crystal & space group & case & method & remark & result & expt. \\
\hline
MgHg4Se2Te3 & I-4m2 & - & HISS & - & volume 31.6 Å^3/atom & - \\
triclinic Ag$_{2}$InGaSeTe$_{3}$ & P1 & pressure: 6 GPa & rev-vdW-DF2 & - & volume 26.5 Å^3/atom & - \\
rock-salt SnTe & Fm-3m & - & PBEsol & - & speed of sound (longitudinal, polycrystalline) 3.708 km/s; isotropic aggregate V$_{S}$ 2.197 km/s; Debye characteristic temperature from elastic data 231.2 K & longitudinal speed of sound = 3005 m/s, or 3.005 km/s, transverse speed of sound = 1838 m/s, Debye temperature = 139 K (high-temperature constant value) \\
triclinic BeZnI$_{3}$Br & P1 & - & rVV10 & - & heat of formation -0.93 eV atom⁻¹ & - \\
K4HClBr2 & P2/m & - & SOGGA & - & volume 31.1 Å^3/atom & - \\
orthorhombic ordered Sc$_{0.5}$In$_{0.5}$N & Pmn2$_{1}$ & - & PBEsol & - & ε(0) 12.4 & - \\
tetragonal HfNbPd & P4/nmm & - & LDA & - & density of states N(E) averaged over approximately E$_{F}$ ± 0.4 eV 0.770 states/eV per atom & - \\
hexagonal boron nitride & - & [11$\bar{2}$0], [1$\bar{1}$00] shear strain component = +4.5% & r2SCAN+rVV10 & - & mean nearest-neighbour distance 1.427 Å; shortest center-to-vertex distance in the N coordination polyhedron 1.427 Å; maximum distance from N to its first-shell neighbors 1.461 Å & - \\
monoclinic Cu$_{2}$ZnSnSe$_{3}$Te & Cm & - & r2SCAN & - & density of states N(E) averaged over approximately E$_{F}$ ± 0.2 eV 0.041 states/eV per atom & - \\
rhombohedral MgSc$_{2}$HfO$_{6}$ & R3 & - & HSE06+BSE & - & binding energy of the lowest zero-momentum exciton 0.991 eV; lowest bright exciton energy 5.437 eV; index of refraction at 589 nm (excitons included) 2.104 & - \\
MgO & Fm-3m & +4.5% shear strain between [001] and [110] & rigid-ion Morse (force field) & - & strain energy per atom 6.333 meV atom⁻¹; shearing stress 4.735 GPa & - \\
tetragonal YGa$_{3}$N$_{4}$ & I$\bar{4}$2m & - & r2SCAN & - & volume 12.9 Å^3/atom & - \\
Ba3ZnN2O & P4/mmm & - & vdW-DF2 & - & calculated E$_{gap}$ 0.64 eV & - \\
cubic LaYAgZn & F$\bar{4}$3m & - & PET-MAD-S 1.6 (machine-learned potential) & - & K$_{0}$ 54 GPa & - \\
tetragonal caesium tellurate (Cs$_{2}$TeO$_{4}$) & I4/mmm & - & MACE-MPA-0 (machine-learned potential) & - & polycrystalline shear modulus in the Voigt-Reuss-Hill approximation 20.79 GPa; VRH-averaged elastic modulus E 51.13 GPa; C$_{11}$ 114.3 GPa; C$_{12}$ 22.41 GPa; C$_{13}$ 9.19 GPa; C$_{33}$ 31.07 GPa & - \\
V2CuC & R-3m & - & PET-OMat-S (machine-learned potential) & - & volume 11.6 Å^3/atom & - \\
Ti6InBi & P-6m2 & - & PET-MAD-S 1.6 (machine-learned potential) & doubtful: the cell and its end members may not have kept one structure & formation energy referenced to the P63/mmc phases of Ti$_{3}$In and Ti$_{3}$Bi -5.686 meV atom⁻¹ & - \\
AlScIrPt & F-43m & - & LDA & - & heat of formation -1.01 eV atom⁻¹ & - \\
tetragonal RhAu$_{2}$Zn$_{3}$ & P4/mmm & lattice parameters set to RhNi$_{2}$Zn$_{3}$ values & r2SCAN+rVV10 & - & density of states N(E) averaged over approximately E$_{F}$ ± 0.2 eV 0.268 states/eV per atom & - \\
orthorhombic FeCo$_{2}$NiB$_{2}$ & Fmm2 & - & HISS & - & density of states N(E) averaged over approximately E$_{F}$ ± 0.4 eV 0.173 states/eV per atom; spin polarization around the Fermi energy 15.43 %; largest atomic spin magnetic moment 3.021 μB & - \\
L12-ordered Fe$_{3}$Pt & - & biaxial ε$_{∥}$ = +2.4%, (110) plane & PBEsol & without LO-TO splitting & highest optical phonon frequency at Γ 283 cm^-1 & - \\
orthorhombic Y$_{2}$Zn$_{4}$AlGa$_{3}$ & C222 & - & r2SCAN+SOC & - & heat of formation -0.48 eV atom⁻¹ & - \\
ZrAl3-type Pd$_{3}$In & I4/mmm & uniaxial ε_[001] = +2%, ε$_{⊥}$ = 0 & MGGAC & - & density of states N(E) averaged over approximately E$_{F}$ ± 0.2 eV 0.294 states/eV per atom & - \\
AlO₆Sr₂Ti & Fm-3m, cubic & - & LDA & - & density of states N(E) averaged over approximately E$_{F}$ ± 0.2 eV 0.426 states/eV per atom & - \\